Calculated properties

crystal  space group  system  functional  remark  result
threefold-coordinated As atom (two Ga neighbors, one Al neighbor, one dangling bond) near the Al2O3/As-terminated GaAs(001) interface  -  1.0 Å into the GaAs from interface 2, the lower As-terminated (001) face of GaAs against Al2O3, total charge 0, reaction: As• + H2 → As-H + H  HSE06 + transition-state theory with a kT/h prefactor  one path at one site in one model; the released atom ends up bonded, not free; not checked against measurements  log10 of the zero-point-energy-corrected forward reaction frequency in Hz (s⁻¹) at 125 °C 6.3; log10 of the zero-point-energy-corrected forward reaction frequency in Hz (s⁻¹) at 400 °C 9.2
tetragonal Ti2CN  I41/amd  interstitial Ag atom (Ag_i), chemically ordered alloy  PBEsol on r2SCAN geometries  not checked against measurements; it pushes an atom of C off its site  solution energy of Ag relative to bulk Ag 10.50 eV
amorphous SiO2 with 2.1 OSiMe3 and 2.1 OH per nm²  -  C atom (in C2H4O2; bonded to 3 H and C) of reacted acetic acid (turned into C3H7O2 (with CH3 from the slab, on Si)), coverage = 0.69/nm2  r2SCAN ΔSCF on r2SCAN+rVV10 geometries  its lab check passed, but had no case like this; one small patch, and a learned potential made the glass; the surface is metastable, as it has a lower form; other products may be lower  C 1s binding energy (referenced to the vacuum level of the adsorbate-free surface, calibrated to one measured line) 289.69 eV
amorphous InGaZnO4 of low density (4.75 g/cm³)  -  Ga atom (bonded to 4 O at 1.80 to 1.88 Å) (the higher in coupling of 2 such), defect-free, quenched sample 4  LAK on r2SCAN geometries  such values missed their lab check; a learned potential made the glass  ⁷¹Ga quadrupole coupling C_Q (eQV_zz/h) -15.9 MHz
gas-phase dissociation Zr(NHMe)4⁻ → Zr(NHMe)3⁻ + NHMe  -  -  ωB97M-V//ωB97X-D3(BJ)  not checked against measurements; more diffuse functions might bind the anion more; the ion is at best metastable  dissociation energy D_0 3.28 eV
isolated slab with 5 metal-atom layers built from bulk ferroelectric Pca21 Hf0.5Zr0.5O2 in the (111) orientation  -  polarization along the c axis, alternating Hf/Zr layers, per 45 Å² surface cell: 2 adsorbed H2O per side, 1 H⁺ moved from the positive to the negative side  one-shot HSE06 on r2SCAN+rVV10 orbitals and geometries  not checked against measurements  surface energy σ (mean of both faces, relative to the crystal and free H2O at 0 K) 0.36 J/m²; relative energy ΔE taking the bulk m-phase (P21/c) and isolated H2O at 0 K as zero 169.1 meV per cation; parent-crystal ΔE vs. bulk monoclinic (P21/c) 66.1 meV per cation; energy change per cell on H2O uptake, relative to the bare film (negative if favourable) -5.280 eV
the gas-phase ion-pair formation e⁻ + Mo(NtBu)Cl → Mo(NtBu)⁺ + Cl⁻ + e⁻  -  -  B2GP-PLYP-D3(BJ)//ωB97X-D3(BJ)  not checked against measurements; spin-contaminated  thermochemical reaction threshold ΔE(0 K) 7.55 eV
3C-SiC  F-43m  F on C's site, 3C polytype, charge +2, spin 1/2, about C3v symmetry, nucleus: C with 4 Si at 1.87 to 1.89 Å, 4.53 Å from the atom with the most spin, mean of 6 alike  PBEsol on HSE06 geometries  probably depends on the cell's size  A_iso(¹³C) 15.7 MHz; dipolar part of the ¹³C hyperfine interaction, (A∥ − A_iso)/2 0.17 MHz; spin-up minus spin-down electron count in the atom's Voronoi cell 0.004 electrons